Computed values

crystal, system, method, remark, result
clean C54 TiSi2(001) surface, "Mo atom (in ClMoO2; bonded to 2 O and Cl, and to 2 Si and Ti of the surface) of reacted MoO2Cl2 (split into ClMoO2 (on Si and Ti) and Cl (on Ti)), surface coverage 0.64 nm⁻²", r2SCAN+rVV10, "the thin slab distorts; the surface is metastable, as it has a lower form; other products may be lower", d_min(Mo–O) 1.85 Å; distance from Mo to its farthest bonded O neighbor 1.97 Å; molybdenum–chlorine bond length 2.42 Å; shortest Mo–Si bond length to the surface 2.34 Å; d_max(Mo–Si) to the surface 2.54 Å; Mo(adsorbate)-Ti(surface) bond distance 3.13 Å
SiH2F adsorbed on Mo(110), -, RPBE//rev-vdW-DF2, the same calculation in rev-vdW-DF2 missed its lab check, "formation energy E_f with respect to gaseous HF, SiH4 and H2 -2.62 eV"
"octafluorocyclobutane adsorbed on Si(111), with one H on each top Si atom", "non-dissociative adsorption, θ = 0.87 nm⁻²", rev-vdW-DF2//r2SCAN+rVV10, not checked against measurements, adsorption energy E_ads (negative = exothermic) -0.22 eV
"m-phase Hf0.5Zr0.5O2 (P21/c), V dopant at 12.5% of cation sites, compensating cation vacancies at 3.12% of cation sites", "fully relaxed, single Zr14Hf13V4O64 SQS", LDA, not checked against measurements, computed bandgap (counting any defect levels) 2.09 eV